Task: estimate the r2SCAN+rVV10, from the optical spectrum result for Tl2Ta3S6 (R32).
Answer: conduction-electron plasma energy 2.16 eV

Q: What does r2SCAN+rVV10 give for Ba2Ge (Pnma)?
A: The effective mass of electrons is 0.32 m_e.

Q: What does r2SCAN give for Zr2TiPt (P42/mmc)?
A: The crystal density is 9.38 g/cm3, the E_hull (compound itself excluded from the hull) is 68 meV/atom, the cohesion energy is 6.02 eV/atom and the density of states at the Fermi level is 0.98 per eV per atom.

Q: What does vdW-DF3-opt2 give for Cs2NaGaAs2 (Ibam)?
A: The V/N is 30.9 A^3/atom.

Task: estimate the r2SCAN result for ZnAlCl4 (P-3).
Answer: formation energy from the elements -1.51 eV/atom

Q: What does HSE06 give for Ga2AsSeBr (Cmc2_1)?
A: The computed band gap is 2.12 eV.

Task: estimate the r2SCAN result for CHPO (Pmn2_1).
Answer: crystal density 2.75 g/cm3, E_hull (compound itself excluded from the hull) 160 meV/atom and cohesion energy 4.71 eV/atom

Q: What does r2SCAN give for Y3Ru4Zn7 (Immm)?
A: The formation energy from the elements is -0.26 eV/atom.

Task: estimate the r2SCAN result for YIrP (I41md).
Answer: solar absorptivity of a planar surface 48 %, plasmonic quality factor −ε1/ε2 at 633 nm 0.00, spectral reflectance at 633 nm 48 %, T_vis (daylight, 10 nm thick film) 29 % and polarization contrast in reflectance at 633 nm 13 points

Q: What does r2SCAN give for LuPdIn (P-62m)?
A: The crystal density is 10.58 g/cm3, the E_hull (compound itself excluded from the hull) is -29 meV/atom, the cohesion energy is 4.47 eV/atom and the density of states at the Fermi level is 0.70 per eV per atom.

Task: estimate the PBE result for LaMn2B6 (Immm).
Answer: largest atomic magnetic moment 1.27 Bohr magnetons, saturation magnetization 0.00 T, magnitude of the spin polarization at the Fermi level 0.0 % and energetic preference for ferromagnetism over the lowest-lying alternative ordering -30 meV per magnetic atom

Task: estimate the r2SCAN+rVV10 result for ScZn12 (I4/mmm).
Answer: net magnetic moment μ 0.00 μ_B/atom

Q: What does r2SCAN+D4 give for Hg3Mo2O8 (C2/m)?
A: The V/N is 17.4 A^3/atom.

Task: estimate the r2SCAN result for elpasolite Cs2KLuF6.
Answer: crystal density 4.80 g/cm3, E_hull (compound itself excluded from the hull) -22 meV/atom and cohesion energy 4.77 eV/atom

Task: estimate the HSE06 result for Cu2ZnZrTe4 (P-42m).
Answer: computed minimum direct band gap 2.32 eV

Q: What does r2SCAN give for CdTi3N2 (P6_3/mmc)?
A: The net magnetic moment μ is 0.00 μ_B/atom.